Computed values

r2SCAN meta-GGA gives an In atom (bonded to 5 O; to 6 O without the defect; 2.06 Å from the defect) at an O vacancy holding one H (charge -1; as H on metal; the missing O was bonded to 2 In and 2 Zn; nearest metals In at 1.7 Å, Zn at 1.8 Å, In at 2.1 Å, Zn at 2.3 Å and Ga at 3.4 Å) in underdense amorphous InGaZnO₄ of density 5.24 g/cm³ (remark: such values missed their lab check, which had only other elements; a learned potential made the glass; it may ionize in a larger cell; metals trap two of the electrons, and in HSE06 such forms are almost never as stable as charge +1) a quadrupole coupling C_Q of ¹¹⁵In of -221 MHz and a field-gradient asymmetry η of 0.72.
DD-r2SCAN predicts that a vacancy of Ge next to interstitial F in zinc-blende SiGe [F-43m] (an ordered alloy, net spin 0 μB at charge +1 and 1 μB at charge 0) (remark: the same atoms are lower as another defect; one charge is never the lowest (negative U); such barriers missed their lab check, and real ones can be far lower) has a classical capture barrier from the configuration-coordinate curves (hole capture at charge 0) of 0.00 eV and a Marcus capture barrier (hole capture at charge 0) of 0.00 eV.
scalar-relativistic r2SCAN gives a neutral Ge atom interacting with a neutral Nb atom in vacuum (sign convention: + for a positive Nb end, state: lowest found) a dipole moment (0.3 Å apart) of -2.08 D, a dipole moment (0.35 Å apart) of -2.61 D, a dipole moment (0.4 Å apart) of 2.11 D, a dipole moment (0.45 Å apart) of -0.45 D, a dipole moment (0.5 Å apart) of 2.36 D and a dipole moment (0.6 Å apart) of 3.28 D.
transition-state theory on RPBE//r2SCAN+rVV10 predicts that the reaction H2O(g) → OH* + H* (dissociative adsorption) at two neighbouring rebonded atoms at a step's foot (bare Si and bare Si) on clean Si(001)-(2×1) terraces separated by rebonded SB steps (lateral cell area of 4.73 nm²) (remark: r2SCAN+rVV10 missed its lab check on barriers; the steps were kept buckled, though a level form with spins is lower in some methods) has a log10 of the rate of crossing the barrier in s⁻¹ (from the gas at 1 Torr, per free site, 1000 °C) of 3.3.